compound & symmetry & method & remark & net magnetic moment μ [μB/atom] \\
\hline
BaDyCuTe3 & Cmcm & DFT-HSE06 & 4f moments left out & 0.00 \\
B$_4$CrGd & #55 & r2SCAN+rVV10 & the magnetic order is undecided & 0.00 \\
AgAsSe & Pbcn & DFT-r2SCAN & - & 0.00 \\
Bi$_2$Hg$_4$Rb$_3$ & #12 & DFT-PBEsol & - & 0.00 \\
Co13Ni2 & P-1 & DFT-r2SCAN & - & 1.77 \\
Sm2PdO4 & P21/c, No. 14 & DFT-r2SCAN & 4f moments left out & 0.00 \\
MgS & F-43m & DFT-r2SCAN & - & 0.00 \\
zircon-type scandium arsenate & #141 & DFT-r2SCAN & - & 0.00 \\
tetragonal strontium hafnate & - & DFT-r2SCAN & - & 0.00 \\
H$_4$MgNa$_2$ & #139 & r2SCAN+rVV10 & - & 0.00 \\
CaIn & #139 & r2SCAN+rVV10 & - & 0.00 \\
Bi$_4$SrTh$_3$ & #65 & DFT-r2SCAN & - & 0.00 \\